First-principles data

formula & symmetry & case & theory & theoretical band gap Eg [eV] \\
\hline
Ga2I3 & P21/c & - & HSE03 & 2.57 \\
InGa4AsSb4(1 0 0) surface & Imm2 & film 6.5 angstroms in thickness & HISS+SOC & 0.75 \\